Calculated properties

Compound, Case, Functional, Remark, "Binding energy (positive if bound) relative to a free NH radical, charge +1 before and after [eV]"
an O vacancy with added NH near the interface of orthorhombic Hf0.5Zr0.5O2(100) on amorphous Al2O3, 0.0 Å into the amorphous Al2O3 from interface 1, HISS, one site in one model; the passivant doesn't stay bonded at the defect; not checked against measurements, 3.90
O vacancy with added NH near the interface of amorphous SiO₂ on amorphous InGaZnO₄, "within non-crystalline InGaZnO₄, 0.7 Å from interface no. 2", DFT (r2SCAN), one site in one model; the passivant doesn't stay bonded at the defect; not checked against measurements, 5.32